At the MS-PBEl level, Ag2 Au1 In1 (space group F222) shows a mean density of states in a window of roughly ±0.4 eV centred on E_F of 0.287 states/eV per atom. According to r²SCAN, ordered Nb2Mo0.5W0.5CN2 (space group Cm) has a mean density of states in a window of roughly ±0.4 eV centred on E_F of 0.177 states/eV per atom, a highest phonon frequency at q = 0 for the cell used in the calculation of 664.1 cm-1 and a ΔH_mix relative to Nb2WCN2 (Amm2) and Nb2MoCN2 (Amm2) of -0.833 meV per atom. At the PBEsol level, B2 Cu1 Pt1 Rh4 Sc2 (space group I4/mmm) shows a mean density of states in a window of roughly ±0.4 eV centred on E_F of 0.383 states/eV per atom, a Hill-averaged shear modulus G_H of 44.63 GPa, a VRH Young's modulus of 124.8 GPa, a highest phonon frequency at q = 0 for the cell used in the calculation of 706.5 cm-1 and a Poisson's ratio from the Hill-averaged bulk and shear moduli of 0.398. According to optB86b-vdW, C5 Ta6 (space group C2/m) has a mean density of states in a window of roughly ±0.4 eV centred on E_F of 0.322 states/eV per atom. According to PBEsol, Ge3 Pb1 Ti8 (space group Imm2) (pressure: 5 GPa) has a mean density of states in a window of roughly ±0.4 eV centred on E_F of 0.798 states/eV per atom. At the optB88-vdW level, C6 Hf1 Nb3 Ta2 (space group P3m1) shows a mean density of states in a window of roughly ±0.4 eV centred on E_F of 0.327 states/eV per atom. According to PBEsol, C3 N3 Nb1 Ti5 (space group P3m1) has a mean density of states in a window of roughly ±0.4 eV centred on E_F of 0.331 states/eV per atom, a Hill-averaged shear modulus G_H of 203.5 GPa, a VRH Young's modulus of 494.6 GPa, an elastic stiffness coefficient c11 of 556.6 GPa, an elastic stiffness coefficient c12 of 144.5 GPa and an elastic stiffness coefficient c13 of 168.5 GPa. According to v2-sregTM, TiB (space group Pnma) has a mean density of states in a window of roughly ±0.4 eV centred on E_F of 0.522 states/eV per atom. At the PBEsol level, TaV3C4 (space group Pm-3m) shows a mean density of states in a window of roughly ±0.4 eV centred on E_F of 0.527 states/eV per atom, a Hill-averaged shear modulus G_H of 229.4 GPa, a VRH Young's modulus of 557.4 GPa, a highest phonon frequency at q = 0 for the cell used in the calculation of 762.4 cm-1, a ΔH_mix relative to TaC (Fm-3m) and VC (Fm-3m) of 52.78 meV per atom and a Poisson's ratio from the Hill-averaged bulk and shear moduli of 0.215. At the rMS-RPBEl level, Mg6 Ni1 Pd4 Pt1 (space group I4/mmm) (-0.8% [001] uniaxial strain) shows a mean density of states in a window of roughly ±0.4 eV centred on E_F of 0.305 states/eV per atom. At the vdW-DF-cx level, HfTiS2Se2 (space group P-3m1) shows a mean density of states in a window of roughly ±0.4 eV centred on E_F of 0.359 states/eV per atom. At the LDA level, HfZr3V4Ge4 (space group I4mm) shows a mean density of states in a window of roughly ±0.4 eV centred on E_F of 0.513 states/eV per atom.